Computed values

4H-silicon carbide, carbon self-interstitial, 4H polytype, charge +2, on the C site with 4 Si at 1.89 Å / r2SCAN meta-GGA (remark: such values missed their lab check) / C 1s initial-state CLS (binding-energy scale, perfect-crystal reference) of one atom at a distance of 0.0 Å from the defect centre 3.00 eV / C 1s initial-state CLS (binding-energy scale, perfect-crystal reference) of one atom at a distance of 1.3 Å from the defect centre 2.93 eV / C 1s binding-energy shift from the defect-free crystal in the initial-state approximation (average of 4 atoms 2.7 Å from the defect center) 0.91 eV / C 1s binding-energy shift from the defect-free crystal in the initial-state approximation (average of 3 atoms 3.1 Å from the defect center) 1.00 eV / C 1s initial-state CLS (binding-energy scale, perfect-crystal reference) of one atom at a distance of 3.2 Å from the defect centre 1.01 eV
O-vacancy defect near the interface of an amorphous Al₂O₃ film on amorphous In₃GaZn₂O₈, 3.2 Å into the amorphous Al2O3 from interface 2, at a site bonded to 3 Al, Fermi level at the VBM of amorphous In3GaZn2O8, against O2 molecules / HSE06 hybrid DFT (remark: one site in one model; not checked against measurements) / E_f (q = +1) 3.55 eV / E_f (q = 0) 6.32 eV
the aqueous conversion of [Ce(C6H4O2)(H2O)7]⁺ (tricapped trigonal prismatic, doublet, ligand bound by 2 phenolic O) to [Ce(C6H4O2)(H2O)5]⁺ (capped trigonal prismatic, doublet, ligand bound by 2 phenolic O), balanced by liquid water; ligand, in any protonation state: catecholate / ωB97M-V/SMD//B3LYP-D4 with no outer waters (remark: not checked against measurements) / change in standard Gibbs free energy at 25 °C -10.4 kJ mol⁻¹
amorphous SiO2 with 4.1 OH per nm², reaction [CHO2]* + MoO2Cl2 → Cl* + [CHO2]MoO2Cl at a full inhibitor layer of HCOOH (bound by HCOOH + OH* → CHO2* + H2O; 4.1 per nm²), 1.45 nm² cell, gas at 10 Pa / transition-state theory on rev-vdW-DF2//r2SCAN+rVV10 (remark: not checked against measurements; an unconfirmed saddle; one patch of a glass that a learned potential made; the slab has a lower form; with estimated vibrations) / Arrhenius Ea of the reaction from the adsorbed state at 400 °C 1.83 eV / log10 of the rate constant from the adsorbed state in s⁻¹ at 400 °C -1.3 / lg(k_rev/s⁻¹), T = 400 °C 4.4 / log10 of the fraction of impinging molecules that react at 400 °C -13.3
reaction of [Cd(H₂O)₇]²⁺ with C₂H₃O₂⁻ in water to give [Cd(C₂H₃O₂)(H₂O)₆]⁺ and H₂O, ligand, in any protonation state: acetate / LC-ωPBE-D3(BJ)/SMD//B3LYP-D4 with no outer waters (remark: the same calculation in ωB97M-V/SMD missed its lab check; the method's mean absolute error on like measurements is 8.8 log units) / log10 of the complex formation constant at 25 °C 4.4
clean Mo(110), reaction MoO2Cl2 → MoO2Cl* + Cl* at a full inhibitor layer of (dimethylamino)trimethylsilane (bound by SiMe3(NMe2) → SiC5H14N* + ½ H2; 2.0 per nm²), less one molecule per cell,, 1.54 nm² cell, gas at 10 Pa / transition-state theory on rev-vdW-DF2//r2SCAN+rVV10 (remark: not checked against measurements; the product can fall back, so it assumes a further step that takes 1 s; with estimated vibrations) / log10 of the net turnover frequency in s⁻¹ at 250 °C, neglecting competing reactions -1.2 / log10 of the net turnover frequency in s⁻¹ at 400 °C, neglecting competing reactions -0.9 / log10 of the net turnover frequency in s⁻¹ at 550 °C, neglecting competing reactions -0.8
one Na atom on free-standing monolayer 1H-WSe2 with one W vacancy / r2SCAN+rVV10 (remark: not checked against measurements; leaving the opening costs more) / barrier to cross the sheet from its most stable binding site 1.25 eV
hydroxylated monoclinic HfO2(001), with 7.6 bridging OH per nm², after replacing 1.9 OH per nm² by Br, 1.05 nm² cell / r2SCAN+rVV10 / ⟨q_Bader⟩, added Br, CN_Hf = 1 -0.68 e / average Br–Hf bond length of added Br bonded to 1 Hf 2.627 Å